Simulation summary

1. BiCl2CuS in Cmcm: PBEsol+D3(BJ) (remark: doubtful) hole eff. mass (directional harmonic avg.) 1.160 m_0